Simulation summary

| compound | symmetry | method | remark | result |
|---|---|---|---|---|
| ScTa2VRu4 | P4/mmm | rMS-RPBEl | doubtful: it includes the strain energy of another functional's geometry | energy of mixing from ScV3Ru4 and ScTa3Ru4 in the P4/mmm structure -32.52 meV/atom |
| Sc2Ta5VRu8 | I4/mmm | PBEsol | - | energy of mixing from ScV3Ru4 and ScTa3Ru4 in the P4/mmm structure -4.077 meV/atom; Poisson's ratio (Hill average) 0.334; longitudinal speed of sound in a polycrystal 5.347 km/s; transverse speed of sound in a polycrystal 2.672 km/s; elastic Debye temperature 359.9 K |